Calculated properties

When the reaction MoO2I2* → MoO2I* + I* on Si-terminated Mo5Si3(110) is calculated with harmonic transition-state theory on RPBE//rev-vdW-DF2 (remark: close to its periodic image, so may depend on the cell's size; it probably has a faster way to split; no saddle, as the path falls straight to the products), the log10 of the forward rate constant in s⁻¹ (200 °C) is 8.9, the log10 of the forward rate constant in s⁻¹ (300 °C) is 9.4, the log10 of the forward rate constant in s⁻¹ (400 °C) is 9.8, the log10 of the backward rate constant in s⁻¹ (300 °C, per site at unit coverages) is 4.1 and the log10 of the reaction probability per collision from the gas (300 °C) is 0.0.
We ran r2SCAN meta-GGA on interstitial H in non-crystalline Ga-Sn oxide of metal ratio Ga:Sn = 1:1 (site average) (remark: a learned potential made the glass; not checked against measurements; only 5 of 12 sites gave a value) and found that its lowest single-hop barrier (charge -1, from H on metal to a hydroxyl) is 0.52 eV.
We ran HSE06 hybrid DFT on a regular O atom (as a self-trapping site) near the interface of amorphous HfO2 on amorphous InGaZn4O7 (2-coordinated site (all Hf) in amorphous HfO$_2$, 3.7 Å away from interface 1) (remark: one site in one model; this method missed its lab check) and found that its effective correlation energy U (charge +1) is -0.07 eV.
When HF$_2$⁻-mediated Ge–Si bond scission in the SiGe model cluster GeH$_2$(SiH$_3$)-SiH$_3$ in water (no further explicit waters, etchant at 1 mol/L, direct path with no adduct) is calculated with ωB97M-V/SMD//B3LYP-D4 (remark: this method missed its lab check; the change with temperature is unreliable; with so few waters the barrier may be far off; ωB97M-V's barriers for Ge and SiGe are far above those from measured etch rates), the Gibbs energy barrier at 80 °C (largest rise from the reactants or any minimum reached first) is 144.9 kJ/mol and the log10 of the Eyring rate per bond in s⁻¹ (80 °C, 1 mol/L of etchant) is -8.6.